w-AlN, Zn–Ga defect pair (Zn_Al–Ga_Al), charge +1, spin 1, about Cs symmetry, nucleus: N with 3 Al at 1.91 Å and 1 Zn at 2.15 Å, with the most spin
functional: HSE06
¹⁴N isotropic hyperfine coupling constant: 7.51 MHz
axial part b of the ¹⁴N hyperfine interaction (A∥ = a_iso + 2b): 13.3 MHz
¹⁴N quadrupole coupling constant e²qQ/h: 5.07 MHz
quadrupolar asymmetry parameter ηQ: 0.05
Voronoi spin population of the atom: 0.570 electrons
site-projected net spin of s character (PAW sphere): 0.013 electrons